With r2SCAN meta-GGA, we obtain for In8AsPSb6 (Imm2) (-0.75% uniaxial strain along [100]) a longest Sb–X distance (X = first-shell neighbor) of 2.857 Å and an average Poisson strain of 0.201 %. Calculations on Li₂AuAs (Fm3̄m, no. 225) with DFT-LDA (remark: without LO-TO splitting) yield a highest Γ-point phonon frequency of 368 cm-1.